Simulation summary

crystal  symmetry  case  method  remark  result
amorphous 1:1:2 indium-gallium-zinc oxide  -  O atom (bonded to 1 In, 1 Ga and 2 Zn; 3.98 Å from the defect) at interstitial H (charge +1; as a hydroxyl; nearest metals Zn at 2.4 Å, Zn at 2.6 Å, Zn at 2.9 Å, In at 2.9 Å and In at 3.4 Å)  r2SCAN  such values missed their lab check; a learned potential made the glass; the sign means little, as η is near 1  ¹⁷O quadrupole coupling constant (C_Q) 3.59 MHz; ηQ 0.96
gaseous ZnMe(CH2tBu)  -  name: methyl(neopentyl)zinc  binary-encounter-Bethe (BEB) theory on Hartree-Fock orbitals with an ωB97M-V threshold  not checked against measurements  total electron-impact ionization cross section at 70 eV 19.1 Å²; total electron-impact ionization cross section at 100 eV 18.7 Å²; total electron-impact ionization cross section at 200 eV 15.1 Å²; total electron-impact ionization cross section at 500 eV 9.13 Å²; total electron-impact ionization cross section at 1000 eV 5.64 Å²
a-SiBCN containing 8 at.% H (Si28B24N54C8H10 cell)  -  reaction Si-N + HF → Si-F + H-N of one molecule with one Si-N bond, at one 1.86 Å bond picked for a low transition state, with the attacked Si bonded to 3 N and 1 C, and the leaving N to 3 Si at angles of 107° and 119° to the bond, with the molecule beside it, before it reacts  r²SCAN+rVV10  the glass is a bond-switching model  distance between the attacked Si and the leaving N 1.91 angstrom; distance between the attacked Si and the F of the molecule 3.59 angstrom; r(F_mol···H_transferred) 1.01 angstrom; distance between the leaving-group nitrogen and the transferring hydrogen 1.53 angstrom
amorphous Ga2O3  -  O atom (neighbours Ga at 1.85 Å (which has 4 O), Ga at 1.98 Å (5 O), Ga at 2.02 Å (4 O); 2.79 Å from the defect) at an O vacancy holding one H (charge 0; as H on metal; the missing O was bonded to 3 Ga; nearest metals Ga at 1.8 Å, Ga at 2.0 Å, Ga at 2.1 Å, Ga at 3.2 Å and Ga at 3.4 Å)  HSE06 on r²SCAN geometries  a learned potential made the glass; this form is never the stable one in HSE06  s-orbital spin population in the atom's PAW sphere 0.012 electrons; α minus β p-electron population in the atom's PAW sphere 0.134 electrons
aqueous half-reaction [Ru(CH3N5)(OH)(H2O)4]²⁺ + e⁻ ⇌ [Ru(CH2N5)(H2O)5]⁺  -  ligand, in any protonation state: 5-aminotetrazolate  r²SCAN-D4/SMD//B3LYP-D4 with no outer waters and a literature proton hydration energy  the same calculation in ωB97M-V/SMD missed its lab check; the method's mean absolute error on like measurements is 0.26 V  standard redox potential (vs. SHE) -0.01 V
Sc + Hf system (two neutral atoms in free space)  -  zero of energy at infinitely separated atoms, lowest electronic state obtained  scalar-relativistic r²SCAN  not checked against measurements; lacks spin-orbit coupling, which matters here  pair potential V(r) at r = 1.6 Å 7.446 eV; pair potential V(r) at r = 1.8 Å 1.716 eV; pair potential V(r) at r = 2 Å -0.616 eV; pair potential V(r) at r = 2.2 Å -1.297 eV
a-InGaZnO4 (low density, 5.53 g/cc)  -  In atom (bonded to 5 O; 4.00 Å from the defect) at an O vacancy holding one H (charge +1; as H on metal; the missing O was bonded to 1 Ga and 2 Zn; nearest metals Zn at 2.1 Å, Ga at 2.2 Å, Zn at 2.5 Å, Zn at 3.3 Å and Ga at 3.8 Å)  r2SCAN  not checked against measurements; a learned potential made the glass; includes a lasting rearrangement of the glass; without the cell's charged background, about 0.2 eV higher per unit of positive charge; with the core hole its sign may differ  In 1s binding energy shift without final-state effects, relative to the In average in the defect-free film 0.25 eV; In 1s binding energy shift without final-state effects, relative to the same atom in the absence of the defect 0.35 eV
gas-phase dissociative ionization e⁻ + LiMe → Li + CH3⁺ + 2 e⁻  -  -  PBE0-D3(BJ)//ωB97X-D3(BJ)  not checked against measurements  0 K thermochemical threshold energy 11.83 eV
wurtzite CdS  -  point defect Sn(S)  r²SCAN+rVV10  a lower state may be missing; the spin is unsure  number of unpaired electrons in the +4 charge state 0.0
Si2N2O  Cmc21  point defect H(i), C1 geometry, q = +1  HSE06 at r²SCAN's lattice  -  length of the defect's H-N bond 1.033 angstrom; H···O distance from the defect H atom to the nearest acceptor it points toward 2.398 angstrom
amorphous In-Ga-Zn oxide (In:Ga:Zn = 2:1:2)  -  In atom (bonded to 5 O; 3.39 Å from the defect) at an O vacancy (charge +2; the missing O was bonded to 2 In, 1 Ga and 1 Zn; nearest metals Ga at 2.1 Å, Zn at 2.4 Å, In at 2.4 Å, In at 2.6 Å and Ga at 3.2 Å)  HSE06 on r²SCAN geometries  such values missed their lab check, which had only other elements; a learned potential made the glass  ¹¹⁵In quadrupolar coupling constant C_Q 178 MHz
substitutional molybdenum on an titanium site in a-Ru50Ti50  -  averaged over the different sites  r2SCAN  a learned potential made the glass  Bader charge of Mo 0.36 e; Mo Bader volume 15.1 Å³; magnetic moment of the molybdenum atom, m(Mo) 0.0 μ_B; distance between Mo and the closest atom 2.51 angstrom
amorphous 4:2:3 indium-gallium-zinc oxide  -  O atom (bonded to 2 In and 1 Ga; 3.48 Å from the defect) at interstitial H (charge +1; as a hydroxyl; nearest metals Zn at 2.5 Å, In at 2.6 Å, In at 2.9 Å, In at 3.1 Å and Ga at 3.2 Å)  LAK on r²SCAN geometries  such values missed their lab check; a learned potential made the glass  ¹⁷O quadrupole coupling constant (C_Q) -3.23 MHz
gas-phase abstraction pathway from MoO2I2 + H to MoO2I + HI  -  -  r²SCAN-D4//ωB97X-D3(BJ)  the same calculation in ωB97M-V missed its lab check on transition metals' reaction enthalpies  ΔH of reaction at 298 K 1.8 kJ/mol
AlSb  -  point defect Si(Sb), net charge -1 e  r2SCAN  -  nearest-neighbor Si–Al distance (4 Al atoms) 2.45 angstrom; k_stretch(Si–Al) for the 4 nearest Al atoms 6.1 eV/Å²
bare NiAl(110)  -  C atom (bonded to N and 2 C; 3.2 Å above the adsorbate-free surface's top heavy atom) of intact adsorbed benzotriazole, coverage 1.08 per nm²  r²SCAN on r²SCAN+rVV10 geometries  -  ground-state Bader charge of C 0.45 e; Bader charge on C in the core-hole state, including the charge of the hole -0.82 e; increase in the adsorbate's Bader electron population with the core hole (an overestimate of the charge transfer) 0.86
polar Pca2₁ ZrO2 containing Bi on 6.25% of cation sites together with compensating O-site vacancies on 1.56% of O sites  -  0 GPa, one Zr30Bi2O63 quasirandom supercell, spatially uniform +P to −P switching, cross-plane oxygen motion through Pbcm  r²SCAN+rVV10  this method missed its lab check; real films switch at far lower fields  intrinsic switching field from the maximum slope of the energy path, forward 14.4 MV/cm; theoretical intrinsic coercivity from the steepest slope of the polarization-reversal path, backward 13.1 MV/cm
disordered RuO2 layer on Ru(0001), with 3.8 OH per nm² (a model of ruthenium's native oxide)  -  MoCl5 adsorbed, 1.57 nm² cell  transition-state theory on r²SCAN+rVV10  not checked against measurements; includes a change of the surface's moments; includes a rearrangement of the surface; one patch of a glass that a learned potential made  Arrhenius E_des for intact molecular desorption at 250 °C 2.59 eV; base-10 logarithm of the Arrhenius A factor for non-dissociative desorption in s⁻¹ at 250 °C 18.4; 150 °C rate constant for desorption as the intact molecule, as log10(k/s⁻¹) -12.5; 250 °C rate constant for desorption as the intact molecule, as log10(k/s⁻¹) -6.6; 350 °C rate constant for desorption as the intact molecule, as log10(k/s⁻¹) -2.6; 450 °C rate constant for desorption as the intact molecule, as log10(k/s⁻¹) 0.3
a-HfO2 (6.7 OH/nm²)  -  N atom (in C8H25N4Sn; bonded to H, 2 C and Sn; donating an H bond to O) of reacted Sn(NMe2)4 (turned into C8H25N4Sn (with H from the slab, on Hf and O)), adsorbate coverage of 0.84 per nm²  r²SCAN on r²SCAN+rVV10 geometries  one small patch, and a learned potential made the glass; other products may be lower  ground-state Bader charge of N -1.24 e; Bader charge on N in the core-hole state, including the charge of the hole -1.23 e; increase in the adsorbate's Bader electron population with the core hole (an overestimate of the charge transfer) 0.16
formation of the loosely bound complex AlCl(NH3)⁻ and a free Cl atom by DEA to AlCl2(NH3) in the gas phase  -  -  B2GP-PLYP-D3(BJ)//ωB97X-D3(BJ)  not checked against measurements  0 K thermochemical threshold energy 3.87 eV
gaseous LuMe  -  name: methyllutetium  B2GP-PLYP-D3(BJ)//ωB97X-D3(BJ)  not checked against measurements  IE_v 6.41 eV; adiabatic ionisation energy 6.43 eV
monoclinic ZrO2  P21/c  point defect Ir(Zr)  DD-RSH-CAM  a further charge may be stable  lower end of the stable charge-state range -3 e
gaseous PH2(SiH3)  -  name: (silyl)phosphine  ωB97M-V//ωB97X-D3(BJ)  not checked against measurements  IE_v 9.88 eV; adiabatic ionisation energy 9.00 eV
2-atom W cluster on the bare GaAs(110) surface  -  lowest-energy structure found, surface reactions included  r²SCAN+rVV10  it reacts with the surface, and a lower structure may well be missing  d_min(W-W) in the cluster 2.50 angstrom; nearest-neighbour distance to surface As 2.40 angstrom; net Bader charge of the cluster 1.18 e; net Hirshfeld spin moment of the cluster 0.0 μ_B; energy to detach the cluster from the support with its shape held frozen (positive if bound) 8.21 eV
hydroxylated α-Al2O3(1-102), with 4.1 terminal OH and 4.1 bridging OH per nm²  -  reaction O-H* + SiMe3(NMe2) → O-SiMe3* + HNMe2 (first ligand exchange), 1.22 nm² cell  rev-vdW-DF2//r²SCAN+rVV10  r2SCAN+rVV10 missed its lab check on barriers; other bonds change too; the saddle may be that of another motion  activation energy from the adsorbed state 0.29 eV; transition-state energy relative to the separated reactants -0.47 eV; Eb,rev referenced to the adsorbed products 0.87 eV; ΔE‡_overall, largest rise from any state to a subsequent one, desorption step included 0.46 eV
shorted MIM capacitor with a wurtzite AlN(0001) dielectric and Pt(111) electrodes  -  tFE = 6 cation layers, Pt (FCC) strained to match the FE, single domain, abrupt metal/FE interfaces  r²SCAN+rVV10  not checked against measurements; the film is so thin that its interfaces distort its middle; an electrode reconstructed  through-thickness electric field in the film (positive along P, negative against it) 0.2 MV/cm
bond-breaking step that turns adsorbed SiH3F into adsorbed SiH3 plus fluorine adatom on Ni/Si-terminated NiSi(111)  -  -  optB88-vdW//rev-vdW-DF2  not checked against measurements  ΔEr (each adsorbed species calculated separately) -1.22 eV
the gas-phase ion-pair formation e⁻ + AlCl2(NEtMe) → AlCl(NEtMe)⁺ (rearranged) + Cl⁻ + e⁻  -  -  r²SCAN-D4//ωB97X-D3(BJ)  not checked against measurements  0 K thermochemical threshold energy 8.09 eV
the gas-phase reaction Ti(nPr)4 → TiH(nPr)3 + propene  -  -  ωB97M-V//PBE0-D3(BJ)  not checked against measurements  enthalpy change of the reaction at 298 K 118.4 kJ/mol; free energy change ΔG for the reaction at 298 K, 1 bar 68 kJ/mol; free energy change ΔG for the reaction at 500 K, 1 bar 32 kJ/mol; free energy change ΔG for the reaction at 700 K, 1 bar -4 kJ/mol
splitting of the Si–O linkage of Si(NH2)3-OSiH3 (a molecular model of silicon oxynitride) by a molecule of H3PO4 in aqueous media  -  associative pathway, 3 additional explicit waters, etchant concentration 1 mol/L  LC-ωPBE-D3(BJ)/SMD//B3LYP-D4  this method missed its lab check; in ωB97M-V/SMD it lies below a neighboring minimum, so is no barrier from that side  ΔG(separated reactants → TS2) at 25 °C with 2 H transfers in TS2 3.3 kJ/mol
Si2Cl6/Rh(111), clean surface  -  adsorbed as the whole molecule, 1.01 per square nanometre  r²SCAN+rVV10  at best metastable, as a reacted form is lower in r2SCAN+rVV10  length of the shortest adsorbate-to-surface Cl-Rh bond 2.50 angstrom; maximum adsorption-induced Si–Cl bond length change 0.039 angstrom; largest change in silicon-silicon bond length on adsorption 0.029 angstrom
the gas-phase dissociative electron attachment e⁻ + CH2tBu → Me2C=CH2 + CH3⁻  -  parent molecule: neopentyl radical  B2GP-PLYP-D3(BJ)//ωB97X-D3(BJ)  not checked against measurements  0 K thermochemical threshold energy 0.83 eV